Computed values

B2BeO4 (space group Pc), element: Be, temperature: 1200, vacancies: 2 / PET-MAD, by classical dynamics (remark: an upper limit) / log10 of the Be tracer diffusion coefficient (or its upper bound) at 1200 K with 2% Be vacancies, from MD with a universal interatomic potential: -7.37 cm²/s